{"compound": "KNaZrCl6", "space_group": "I-4", "method": "r2SCAN+D3(BJ)-ATM", "computed band gap [eV]": 4.00}